{"formula": "NbTaSTe3", "sg": "P3m1", "xc": "rev-vdW-DF2", "formation energy [eV/atom]": -0.56}
{"formula": "ScCd2", "sg": "#227", "xc": "r2SCAN", "formation energy [eV/atom]": -0.20}
{"formula": "ordered Sr0.5Ca0.5PbO3", "sg": "#123", "xc": "LDA", "remark": "doubtful: it includes the strain energy of another functional's geometry", "formation energy [eV/atom]": -1.79}
{"formula": "Y2PbSnO6", "sg": "#148", "xc": "MACE-MPA-0 (machine-learned potential)", "formation energy [eV/atom]": -2.53}
{"formula": "ordered CaTe0.5Se0.5", "sg": "#99", "case": "P4mm-type order, 33% pairs of dissimilar atoms", "xc": "PBEsol+SOC", "remark": "doubtful: it includes the strain energy of another functional's geometry", "formation energy [eV/atom]": -1.82}
{"formula": "Li3NbS4", "sg": "#215", "xc": "BLYP", "formation energy [eV/atom]": -1.39}
{"formula": "GeHf2O6", "sg": "#5", "xc": "MACE-MPA-0 (machine-learned potential)", "formation energy [eV/atom]": -2.90}
{"formula": "PbSnSSe", "sg": "R3m", "xc": "rev-vdW-DF2", "formation energy [eV/atom]": -0.36}